When ScAlBr6 (Fm-3m, #225) is calculated with hybrid DFT (HSE06), the mean electron effective mass is 0.48 electron masses. When CsHgN3O6 (R3, #146) (-3% (0001) biaxial strain) is calculated with PBEsol+D3(BJ), the mean electron effective mass is 0.37 electron masses. We ran DFT (LDA) on K3Na2AuO2Te (P-4m2, #115) (+2% (001) biaxial strain) and found that its mean electron effective mass is 1.04 electron masses. When Pb3ZnS3Se (R3m, #160) is calculated with DFT (r2SCAN), the mean electron effective mass is 0.27 electron masses. We ran DFT (r2SCAN) on MgAg2GeTe4 (Ama2, #40) (remark: doubtful: the gap is so narrow that the bands may be inverted) and found that its mean electron effective mass is 0.12 electron masses. We ran r2SCAN+rVV10 on Pt4P2O9 (Pnma, #62) and found that its mean electron effective mass is 0.81 electron masses. When C16H16N2Se4 (P-1, #2) is calculated with r2SCAN+D3(BJ) (remark: doubtful), the mean electron effective mass is 2.13 electron masses. We ran DFT (r2SCAN) on Sr3Ta2O8 (R-3m, #166) (+1% axial strain in the [1-100] direction) and found that its mean electron effective mass is 0.44 electron masses. We ran DFT (LDA) on C4H6 (C2/m, #12) and found that its mean electron effective mass is 0.68 electron masses. When magnesium indium sulfide (P63mc, #186) is calculated with rev-vdW-DF2, the mean electron effective mass is 0.15 electron masses. We ran HSE06+D3 on gallium(II) sulfide (R-3m, #166) (under 1 GPa) and found that its mean electron effective mass is 0.48 electron masses. We ran WC on Li2O (P42/mnm) and found that its mean electron effective mass is 0.57 electron masses.